{"formula": "IrMn5", "sg": "Cmmm", "xc": "r2SCAN", "mean energy of a set of vacancies [eV]": 1.71}
{"formula": "Al4Fe3Mn", "sg": "P4/mmm", "xc": "r2SCAN", "mean energy of a set of vacancies [eV]": 1.65}
{"formula": "V7Si", "sg": "I4/mmm", "xc": "r2SCAN", "mean energy of a set of vacancies [eV]": 1.21}
{"formula": "Re2Si", "sg": "I4/mmm", "xc": "r2SCAN", "mean energy of a set of vacancies [eV]": 1.92}
{"formula": "Ni16Zr6Ge7", "sg": "Fm-3m", "xc": "r2SCAN", "mean energy of a set of vacancies [eV]": 1.58}
{"formula": "orthorhombic PdSi", "xc": "r2SCAN", "mean energy of a set of vacancies [eV]": 0.86}
{"formula": "ZnNiSb2", "sg": "P-3m1", "xc": "r2SCAN", "mean energy of a set of vacancies [eV]": 0.18}
{"formula": "Tc2TiSb", "sg": "Fm-3m", "xc": "r2SCAN", "mean energy of a set of vacancies [eV]": 1.44}
{"formula": "Fe4YGe2", "sg": "Pnnm", "xc": "r2SCAN", "mean energy of a set of vacancies [eV]": 1.72}
{"formula": "Mn6HfSi6", "sg": "P6/mmm", "xc": "r2SCAN", "mean energy of a set of vacancies [eV]": 2.28}
{"formula": "CoYSi", "sg": "P4/nmm", "xc": "r2SCAN", "mean energy of a set of vacancies [eV]": 2.11}
{"formula": "Co9YSi4", "sg": "I4/mcm", "xc": "r2SCAN", "mean energy of a set of vacancies [eV]": 1.43}
{"formula": "CdAg2Mg", "sg": "Fm-3m", "xc": "r2SCAN", "mean energy of a set of vacancies [eV]": 0.54}
{"formula": "Zn3Cu2Ca3", "sg": "Cmcm", "xc": "r2SCAN", "mean energy of a set of vacancies [eV]": 0.87}
{"formula": "OsTa5", "sg": "C2/m", "xc": "r2SCAN", "mean energy of a set of vacancies [eV]": 2.84}
{"formula": "face-centered cubic Pb", "xc": "PBEsol", "mean energy of a set of vacancies [eV]": 0.55}